Crystal  Case  Theory  Remark  Reaction enthalpy at 298 K [eV]
the reaction MoOCl3(g) + Al(CH3)3(g) → Mo(s) + AlCl3(g) + CO(g) + 1/2 H2(g) + 2 CH4(g)  -  ωB97M-V with measured sublimation enthalpies  this method missed its lab check  -3.51
reaction Ir(EtCp)(cod)(g) + Al(C2H5)3(g) → IrAl(s) + cyclo[C(CCH2)CHCHCHCH](g) + 7 C2H4(g) + H2(g)  cod: 1,5-cyclooctadiene  ωB97M-V with measured sublimation enthalpies and rev-vdW-DF2's formation energy of the solid  this method missed its lab check  5.01
iridium deposition via IrH(PF$_3$)$_4$(g) + 2 O$_2$(g) → Ir(s) + 4 POF$_3$(g) + 1/2 H$_2$(g)  -  ωB97M(2) with measured sublimation enthalpies  the same calculation in ωB97M-V missed its lab check  -8.75
reaction 2 Ni(acac)2(g) + SiHCl3(g) + 15 H2(g) → Ni2Si(s) + 10 C2H4(g) + 3 HCl(g) + 8 H2O(g)  acac: acetylacetonate  CCSD(T) with measured sublimation enthalpies and rev-vdW-DF2's formation energy of the solid  -  1.12